Crystal  Case  Theory  Remark  Result
the reaction H2* → 2 H* on Ru(0001) precovered with 5.9 C2H5 per nm²  1.02 nm² cell  harmonic transition-state theory on optB88-vdW//rev-vdW-DF2  the same calculation in rev-vdW-DF2 missed its lab check on clean surfaces' barriers; any barrier to entering the layer is left out; no saddle, as the path falls straight to the products  base-10 logarithm of the reaction probability per incident gas molecule at 300 °C, if not blocked by the layer -0.7
the reaction CH3OH* → CH2OH* + H* on Ir(211) precovered with 1.6 hfac per nm²  1.82 nm² cell, hfac: hexafluoroacetylacetonate  harmonic transition-state theory on optB88-vdW//rev-vdW-DF2  the same calculation in rev-vdW-DF2 missed its lab check on clean surfaces' barriers; any barrier to entering the layer is left out  base-10 logarithm of the reaction probability per incident gas molecule at 300 °C, if not blocked by the layer 0.0
decomposition Mo((CH₃)₃CN)2(N(CH₃)₂)2(a) → Mo((CH₃)₃CN)2(N(CH₃)₂)(a) + N(CH₃)₂(a) on pre-covered Mo(321), 5.4 CH₃ nm⁻²  1.67 nm² cell  harmonic transition-state theory on RPBE//rev-vdW-DF2  the barrier may be far too high, as the path may not begin at the reactant's lowest pose; the saddle has no imaginary mode on a rigid slab; the layer rearranges into a higher form than its reference, and a lower one may exist; the search may have missed a lower arrangement of the layer; may be too fast, as any rise to the separated fragments isn't counted  base-10 logarithm of the reaction probability per incident gas molecule at 300 °C, if not blocked by the layer -56.2
reaction Ti(N(CH3)2)3(Cp)* → Ti(N(CH3)2)3* + (Cp)* on Si-terminated C54-TiSi2(111) precovered with 17.6 Ti per nm²  1.82 nm² cell  harmonic transition-state theory on r²SCAN+rVV10//rev-vdW-DF2  the same calculation in rev-vdW-DF2 missed its lab check on clean surfaces' barriers; the program warned about an electronic state; may be too fast, as any rise to the separated fragments isn't counted  log10 of the reactive uptake coefficient per gas-surface collision at T = 300 °C 0.0